Calculated properties

| formula | symmetry | method | result | experimental value |
|---|---|---|---|---|
| AlCr3O6 | P-3m1, No. 164 | r2SCAN+U | average Al Bader charge 2.57 e; average Cr Bader charge 1.83 e; average O Bader charge -1.35 e | - |
| ErYCu2O2S2 | P4mm, No. 99 | DFT (r2SCAN) | m_e* in the ab plane 0.31 m₀; electron effective mass along the c axis 0.59 m₀ | - |
| Mn3B2 | P4/mbm, No. 127 | DFT (r2SCAN) | site-projected magnetic moment of B -0.14 μB | - |
| CuCoTiS4 | Imma, No. 74 | DFT (r2SCAN) | elastic stiffness constant C11 171 GPa; elastic stiffness constant C12 65.9 GPa; elastic stiffness constant C13 75.0 GPa; elastic stiffness constant C22 188 GPa; elastic stiffness constant C23 86.0 GPa; elastic stiffness constant C33 160 GPa | - |
| Hf4PdCuP2 | Pm, No. 6 | DFT (r2SCAN) | calculated electronic band gap 0.00 eV | - |
| ZnInGaTe2S2 | P1, No. 1 | r2SCAN+rVV10 | effective hole mass 16° away from the [01−1] direction 0.33 m₀; hole effective mass m_h* at 9° from [100] 2.1 m₀; effective mass of holes at 18° to the ac-plane normal 4.1 m₀ | - |
| La2Pt4GaSi3 | P-4m2, No. 115 | DFT (r2SCAN) | shortest Pt–Si bond length 2.43 Å; shortest Pt–Ga bond length 2.52 Å; shortest La–Pt bond length 3.26 Å | - |
| Mg5Au2Ga | Pbam, No. 55 | DFT (r2SCAN) | plasma frequency ω_p 5.14 eV; rms electron group velocity at E_F 8.60 ×10⁵ m/s; product of resistivity and mean free path 16.9 ×10⁻¹⁶ Ω m²; smallest intraband plasma frequency 4.77 eV; plasma frequency along the direction where it is highest 5.47 eV; ρλ product along the best axis 15.6 ×10⁻¹⁶ Ω m² | - |
| LaY5In3 | P63/mcm, No. 193 | DFT (r2SCAN) | orbital-resolved DOS at E_F for La 5d (eV⁻¹ per La atom) 0.78; orbital-resolved DOS at E_F for La 4f (eV⁻¹ per La atom) 0.11; orbital-resolved DOS at E_F for Y 4d (eV⁻¹ per Y atom) 0.97; orbital-resolved DOS at E_F for In 5s (eV⁻¹ per In atom) 0.014; orbital-resolved DOS at E_F for In 5p (eV⁻¹ per In atom) 0.24 | - |
| Li2V3O6 | P1, No. 1 | r2SCAN+U | E_hull 54 meV per atom; ρ 4.07 g/cm^3 | - |
| Cu4Au | C2/m, No. 12 | DFT (r2SCAN) | average QTAIM atomic volume of Cu 11.6 Å^3; average QTAIM atomic volume of Au 17.6 Å^3 | - |
| SrCl2·6H2O | P321, No. 150 | r2SCAN+rVV10 shifted to the HSE06 gap | long-wavelength refractive index 1.55; electronic part of the relative permittivity (ε_el) 2.39; RI at 589 nm 1.56; birefringence in the long-wavelength limit 0.049; Δn at 589 nm 0.050; Abbe value 61 | refractive index = 1.5364 (at 589 nm) |
| ZrPS | Immm, No. 71 | DFT (r2SCAN) | elastic stiffness constant C11 187 GPa; elastic stiffness constant C12 51.4 GPa; elastic stiffness constant C13 68.5 GPa; elastic stiffness constant C22 328 GPa; elastic stiffness constant C23 71.6 GPa; elastic stiffness constant C33 210 GPa | - |
| Sr2PdSi3 | Fmmm, No. 69 | DFT (r2SCAN) | reflectance dip wavelength 550 nm; reflectivity at the dip 34 % | - |
| Lu2(SO4)3 | R-3c, No. 167 | DFT (r2SCAN) | m_e* in the ab plane 0.58 m₀; electron effective mass along the c axis 0.59 m₀ | - |
| Sc4SnC2Se | P-6m2, No. 187 | DFT (r2SCAN) | calculated band gap with SOC 0.00 eV | - |